First-principles data

PET-OMat-S (machine-learned potential) run on orthorhombic RuCoNiSi6 (ruthenium cobalt nickel silicide) (space group Imm2, no. 44) finished: lowest optical phonon at the zone centre (negative if imaginary) = 116.3 cm⁻¹
Stillinger-Weber (force field) run on Hg4SeTe3 (space group P-43m), -1.2% uniaxial strain along [111] finished: lowest optical phonon at the zone centre (negative if imaginary) = 53.22 cm⁻¹
PET-OMat-S (machine-learned potential) run on cubic Ru-Co-Ni-Al compound RuCoNiAl (space group F-43m, no. 216) finished: lowest optical phonon at the zone centre (negative if imaginary) = 187.3 cm⁻¹
GGA-PBEsol run on trigonal K3ClI2 (space group P-3m1, no. 164), +1.2% biaxial strain in the (11-20) plane finished: lowest optical phonon at the zone centre (negative if imaginary) = 41.32 cm⁻¹, mean electronic relative permittivity = 2.790, long-wavelength refractive index (mean over directions) = 1.670